- SiSeS (Ima2): r²SCAN+rVV10 rms displacement along one axis at 0 K (Si) 0.053 Å, rms displacement along one axis at 0 K (Se) 0.052 Å, rms displacement along one axis at 0 K (S) 0.060 Å
- LaAuO3 (P21/m): DFT-r2SCAN rms displacement along one axis at 0 K (La) 0.033 Å, rms displacement along one axis at 0 K (Au) 0.029 Å, rms displacement along one axis at 0 K (O) 0.056 Å
- ZnInGaTe2Se2 (P1): r²SCAN+rVV10 rms displacement along one axis at 0 K (Zn) 0.050 Å, rms displacement along one axis at 0 K (In) 0.042 Å, rms displacement along one axis at 0 K (Ga) 0.046 Å, rms displacement along one axis at 0 K (Te) 0.041 Å, rms displacement along one axis at 0 K (Se) 0.045 Å
- BaCoRhO6 (P1): r²SCAN+U rms displacement along one axis at 0 K (Ba) 0.040 Å, rms displacement along one axis at 0 K (Co) 0.037 Å, rms displacement along one axis at 0 K (Rh) 0.033 Å, rms displacement along one axis at 0 K (O) 0.059 Å
- Cu2InAlSeS3 (P1): DFT-r2SCAN rms displacement along one axis at 0 K (Cu) 0.054 Å, rms displacement along one axis at 0 K (In) 0.041 Å, rms displacement along one axis at 0 K (Al) 0.052 Å, rms displacement along one axis at 0 K (Se) 0.042 Å, rms displacement along one axis at 0 K (S) 0.050 Å
- Cd2 Se3 Te1 Zn2 (C2, monoclinic): r²SCAN+rVV10 rms displacement along one axis at 0 K (Cd) 0.047 Å, rms displacement along one axis at 0 K (Zn) 0.050 Å, rms displacement along one axis at 0 K (Te) 0.040 Å, rms displacement along one axis at 0 K (Se) 0.044 Å
- Sr2MnZrS5 (Cmc21): DFT-r2SCAN rms displacement along one axis at 0 K (Sr) 0.046 Å, rms displacement along one axis at 0 K (Mn) 0.052 Å, rms displacement along one axis at 0 K (Zr) 0.041 Å, rms displacement along one axis at 0 K (S) 0.053 Å
- AgMgAsO4 (I-4): DFT-r2SCAN rms displacement along one axis at 0 K (Ag) 0.051 Å, rms displacement along one axis at 0 K (Mg) 0.054 Å, rms displacement along one axis at 0 K (As) 0.040 Å, rms displacement along one axis at 0 K (O) 0.064 Å
- As4 Cs1 F13 (I-4, tetragonal): DFT-r2SCAN rms displacement along one axis at 0 K (Cs) 0.054 Å, rms displacement along one axis at 0 K (As) 0.052 Å, rms displacement along one axis at 0 K (F) 0.080 Å
- Mg1 O6 Ta1 V2 (P1, triclinic): r²SCAN+U rms displacement along one axis at 0 K (Mg) 0.050 Å, rms displacement along one axis at 0 K (Ta) 0.028 Å, rms displacement along one axis at 0 K (V) 0.038 Å, rms displacement along one axis at 0 K (O) 0.052 Å
- Ga1 S2 (P-1, triclinic): r²SCAN+rVV10 rms displacement along one axis at 0 K (Ga) 0.047 Å, rms displacement along one axis at 0 K (S) 0.056 Å
- Nb2O5 (P212121): DFT-r2SCAN rms displacement along one axis at 0 K (Nb) 0.035 Å, rms displacement along one axis at 0 K (O) 0.060 Å
- Ag2 Ba1 S1 Se3 Si1 (P1, triclinic): r²SCAN+rVV10 rms displacement along one axis at 0 K (Ag) 0.055 Å, rms displacement along one axis at 0 K (Ba) 0.042 Å, rms displacement along one axis at 0 K (Si) 0.049 Å, rms displacement along one axis at 0 K (Se) 0.046 Å, rms displacement along one axis at 0 K (S) 0.056 Å
- B20-type manganese monogermanide: DFT-r2SCAN rms displacement along one axis at 0 K (Mn) 0.044 Å, rms displacement along one axis at 0 K (Ge) 0.043 Å
- Bi6 Pb1 Te10 (R-3m, rhombohedral): r²SCAN+rVV10 rms displacement along one axis at 0 K (Pb) 0.039 Å, rms displacement along one axis at 0 K (Bi) 0.038 Å, rms displacement along one axis at 0 K (Te) 0.041 Å
- cinnabar (mercuric sulfide) (P3221, trigonal): r²SCAN+rVV10 rms displacement along one axis at 0 K (Hg) 0.042 Å, rms displacement along one axis at 0 K (S) 0.056 Å